Computed values

With LAK on r2SCAN geometries, we obtain for an O atom (bonded to 2 In and 2 Zn at 1.98 to 2.16 Å) in amorphous multicomponent oxide with In, Ga and Zn cations in a mole ratio of 2:1:3 (pristine structure from quench run 1) (remark: such values missed their lab check; a learned potential made the glass) a C_Q(¹⁷O) of 1.77 MHz.

With ωB97M-V/SMD//B3LYP-D4, we obtain for the transition state in the aqueous cleavage of the Si-Si bond of Si(SiH3)(OH)2-SiH3 (a cluster model of silicon) by acid hydrolysis with H3O⁺ (3 further explicit waters, etchant at 1 mol/L, direct path with no adduct; at this point: Si-O forms, Si-Si breaks and 3 H transfers) a Wiberg bond order between the central Si and the leaving Si of 0.19, an intrinsic atomic orbital (IAO) charge on the Si center of 1.46 e, an IAO charge on the leaving Si of -0.26 e and a Si-O WBO (bond being formed) of 0.64.

Calculations on gaseous Pt(O2CH)2 (name: bis(formato)platinum) with ωB97M-V//ωB97X-D3(BJ) (remark: not checked against measurements) yield a VIE of 9.60 eV, an adiabatic ionization energy of 9.43 eV, an EA (vertical) of 0.23 eV, an AEA (anion rearranges) of 1.92 eV and a VDE (rearranged anion) of 3.79 eV.

Calculations on AlBr* dissociation to Al* and Br* on Al-terminated Al₃Ta(110) with harmonic transition-state theory on rev-vdW-DF2 (remark: this method missed its lab check on barriers; the surface itself rearranges; the saddle is mainly another motion than the bond's breaking) yield a log10 of the forward rate constant in s⁻¹ at 200 °C of 11.4, a log10 of the forward rate constant in s⁻¹ at 300 °C of 11.6 and a log10 of the forward rate constant in s⁻¹ at 400 °C of 11.8.

Calculations on wz-AlN:Zn,Zr with 8.33% Zn and 8.33% Zr as percentages of all cation sites ((0001)-oriented film at -2% biaxial strain, single Al₄₀Zn₄Zr₄N₄₈ special quasirandom structure, monodomain) with r2SCAN+rVV10 (remark: this method missed its lab check) yield an effective d33 of a film clamped by its substrate, along the film normal of 3.71 pm/V.

Calculations on a Ru_Au center in cubic Au (Fm3̄m) with RPBE (remark: it's magnetic in only some functionals) yield a μ_Ru of the defect atom (local, > 0 if aligned with the cell moment) of 0.00 μ_B.

With DD-RSH-CAM, we obtain for a Ca_Zr center in polar orthorhombic ZrO₂ a nearest-neighbour Ca–O distance, charge state 0 of 2.12 Å, an off-center displacement of Ca (charge state 0) of 0.23 Å, a nearest-neighbour Ca–O distance, charge state -2 of 2.21 Å and an off-center displacement of Ca (charge state -2) of 0.06 Å.

With a collision-limit estimate on ωB97M-V//PBE0-D3(BJ), we obtain for the gas-phase reaction RuO4 → RuO3 + O (remark: not checked against measurements; unsure, as CCSD(T) disagrees) a log₁₀ of the upper-bound high-pressure-limit rate coefficient in s⁻¹ at 200 °C of -17.2, a log₁₀ of the upper-bound high-pressure-limit rate coefficient in s⁻¹ at 300 °C of -11.0 and a log₁₀ of the upper-bound high-pressure-limit rate coefficient in s⁻¹ at 400 °C of -6.7.

With dielectric-dependent range-separated hybrid r2SCAN, we obtain for sulfur adatom on free-standing single-layer 1T-SnS₂ (remark: one charge is never the lowest in HSE06 (negative U); such values missed their lab check) a (+/2+) level relative to the valence band maximum of 1.20 eV, a (+/2+) level's depth below the conduction band minimum of 2.38 eV, a defect level ε(+2/+1) with respect to the vacuum level of -6.82 eV, a (0/+) level relative to the valence band maximum of 1.18 eV, a (0/+) level's depth below the conduction band minimum of 2.40 eV and a defect level ε(+1/0) with respect to the vacuum level of -6.84 eV.

With RPBE on r2SCAN geometries, we obtain for Fe diffusion by exchange with a vacancy in cubic NiAl (Pm3̄m) (replacing nickel, with a nickel-site vacancy as its partner) (remark: the same calculation in r2SCAN missed its lab check; an upper bound) a Q at fixed vacancy concentration of 2.52 eV.

Calculations on a short-circuited TaC(111)/Al₀.₆₇Sc₀.₃₃N(0001)/TaC(111) capacitor with a wurtzite film and Ta-terminated electrodes (single-domain film of 8 cation layers, zigzag-chain ordering of the minority cation, abrupt interfaces, rocksalt TaC coherently strained to the film) with RPBE on r2SCAN+rVV10 geometries (remark: not checked against measurements; carriers spilled into the film in r2SCAN+rVV10, so barriers and fields reflect a pinned band edge, not the interface) yield an electric field in the film perpendicular to the interfaces (positive in the polarisation direction) of -6.6 MV/cm.

With r²SCAN, we obtain for zinc-blende ZnSe (F-43m) a radial distance R of the 4 nearest Se atoms from Zn of 2.45 Å and a k_stretch(Zn–Se) for the 4 nearest Se atoms of 3.9 eV/Å².